DFT results

Meep, on r2SCAN+U with the gap of HSE06 run on Ni2V2O7 (P21/c) finished: 248 nm extinction ratio as a wire-grid polarizer = 24.4 dB, wire-grid polarizer transmittance at 248 nm = 47 %
Meep, on r2SCAN run on Pd₂Sr₃As₃ (Cmcm) finished: 248 nm extinction ratio as a wire-grid polarizer = 25.1 dB, wire-grid polarizer transmittance at 248 nm = 45 %
Meep, on r2SCAN+rVV10 run on rhombohedral graphite (C) (R3̄m) finished: 248 nm extinction ratio as a wire-grid polarizer = 14.5 dB, wire-grid polarizer transmittance at 248 nm = 39 %
Meep, on r2SCAN run on Al₃FeMg₃Ge₂ (P6̄2m) finished: 248 nm extinction ratio as a wire-grid polarizer = 25.3 dB, wire-grid polarizer transmittance at 248 nm = 60 %
Meep, on r2SCAN with the gap of G0W0 from r2SCAN run on rhombohedral Al₄C₃, gap: G0W0, wavelength: 248, period: 100, width: 30, height: 150 finished: 248 nm extinction ratio as a wire-grid polarizer = 15.4 dB, wire-grid polarizer transmittance at 248 nm = 26 %
Meep, on r2SCAN run on PuTa2Ru3 (P4/mmm) finished: 248 nm extinction ratio as a wire-grid polarizer = 32.7 dB, wire-grid polarizer transmittance at 248 nm = 49 %
Meep, on r2SCAN+rVV10 run on Nb₂AgTe₄ (C2/m) finished: 248 nm extinction ratio as a wire-grid polarizer = 33.0 dB, wire-grid polarizer transmittance at 248 nm = 45 %
Meep, on r2SCAN run on HgNa₁₂ (Im3̄) finished: 248 nm extinction ratio as a wire-grid polarizer = -19.1 dB, wire-grid polarizer transmittance at 248 nm = 1 %
Meep, on r2SCAN+D4 run on Sb₄Te₂S (R3̄m) finished: 248 nm extinction ratio as a wire-grid polarizer = 18.3 dB, wire-grid polarizer transmittance at 248 nm = 48 %
Meep, on r2SCAN+rVV10 run on Sn₂Ni₂Pr (I4/mmm) finished: 248 nm extinction ratio as a wire-grid polarizer = 32.3 dB, wire-grid polarizer transmittance at 248 nm = 47 %
Meep, on r2SCAN run on LaBa₃O₄ (C2/m) finished: 248 nm extinction ratio as a wire-grid polarizer = 7.1 dB, wire-grid polarizer transmittance at 248 nm = 75 %
Meep, on r2SCAN+rVV10 run on PdAsSe (P213) finished: 248 nm extinction ratio as a wire-grid polarizer = 23.2 dB, wire-grid polarizer transmittance at 248 nm = 45 %
Meep, on r2SCAN run on Zn₂PdCa₃ (Pnma) finished: 248 nm extinction ratio as a wire-grid polarizer = 10.8 dB, wire-grid polarizer transmittance at 248 nm = 36 %
Meep, on r2SCAN with the gap of HSE06 run on Gd₂O₂Te (I4/mmm) finished: 248 nm extinction ratio as a wire-grid polarizer = 40.8 dB, wire-grid polarizer transmittance at 248 nm = 41 %
Meep, on r2SCAN run on gersdorffite (NiAsS) (P2₁3) finished: 248 nm extinction ratio as a wire-grid polarizer = 26.7 dB, wire-grid polarizer transmittance at 248 nm = 44 %
Meep, on r2SCAN run on ZnHf₂N (P6₃/mmc) finished: 248 nm extinction ratio as a wire-grid polarizer = 17.7 dB, wire-grid polarizer transmittance at 248 nm = 43 %
an index that was given by hand run on Hf₆O₂N (P3̄1m), gap: HSE06, wavelength: 248, period: 100, width: 30, height: 150 (remark: with an index that was given by hand) finished: 248 nm extinction ratio as a wire-grid polarizer = 29.7 dB, wire-grid polarizer transmittance at 248 nm = 44 %, n_film(248 nm) = 2.16, k (film, λ = 248 nm) = 1.76
Meep, on r2SCAN+rVV10 run on InBi₄Se₇ (P3̄m1) finished: 248 nm extinction ratio as a wire-grid polarizer = 18.9 dB, wire-grid polarizer transmittance at 248 nm = 49 %
Meep, on r2SCAN+U with the gap of HSE06 run on Fe₂O₉S₂ (C2/m) finished: 248 nm extinction ratio as a wire-grid polarizer = 11.0 dB, wire-grid polarizer transmittance at 248 nm = 58 %
Meep, on r2SCAN+U with the gap of HSE06 run on 2H-AgFeO2 (P63/mmc) finished: 248 nm extinction ratio as a wire-grid polarizer = 46.7 dB, wire-grid polarizer transmittance at 248 nm = 38 %
Meep, on r2SCAN run on RuLiO₂ (Pnnm) finished: 248 nm extinction ratio as a wire-grid polarizer = 13.4 dB, wire-grid polarizer transmittance at 248 nm = 61 %
Meep, on r2SCAN run on InPd₂Mg (Fm3̄m) finished: 248 nm extinction ratio as a wire-grid polarizer = 19.2 dB, wire-grid polarizer transmittance at 248 nm = 42 %
Meep, on r2SCAN run on TaPbSe₂ (P6̄m2) finished: 248 nm extinction ratio as a wire-grid polarizer = 33.6 dB, wire-grid polarizer transmittance at 248 nm = 46 %
Meep, on r2SCAN+U with the gap of HSE06 run on Fe11Ti5O24 (P1) finished: 248 nm extinction ratio as a wire-grid polarizer = 25.0 dB, wire-grid polarizer transmittance at 248 nm = 49 %
Meep, on r2SCAN run on W₂TiGe₆ (C222) finished: 248 nm extinction ratio as a wire-grid polarizer = 37.7 dB, wire-grid polarizer transmittance at 248 nm = 46 %
Meep, on r2SCAN run on Ru₂Ni₅ (C2/c) finished: 248 nm extinction ratio as a wire-grid polarizer = 20.2 dB, wire-grid polarizer transmittance at 248 nm = 49 %
Meep, on r2SCAN run on CaHf3N4 (P63/mmc) finished: 248 nm extinction ratio as a wire-grid polarizer = 20.1 dB, wire-grid polarizer transmittance at 248 nm = 53 %
Meep, on r2SCAN run on In₅RhY (P4/mmm) finished: 248 nm extinction ratio as a wire-grid polarizer = 21.9 dB, wire-grid polarizer transmittance at 248 nm = 48 %
Meep, on r2SCAN with the gap of HSE06 run on orthorhombic Ca₂Si finished: 248 nm extinction ratio as a wire-grid polarizer = 17.6 dB, wire-grid polarizer transmittance at 248 nm = 43 %
Meep, on PBEsol run on LaNiAg (Cmcm), gap: HSE06, wavelength: 248, period: 100, width: 30, height: 150 finished: 248 nm extinction ratio as a wire-grid polarizer = 21.7 dB, wire-grid polarizer transmittance at 248 nm = 46 %
Meep, on r2SCAN+U with the gap of HSE06 run on double perovskite WMnBa₂O₆ finished: 248 nm extinction ratio as a wire-grid polarizer = 12.6 dB, wire-grid polarizer transmittance at 248 nm = 62 %
Meep, on r2SCAN run on Ba2LuO4 (I4/mmm) finished: 248 nm extinction ratio as a wire-grid polarizer = 1.1 dB, wire-grid polarizer transmittance at 248 nm = 96 %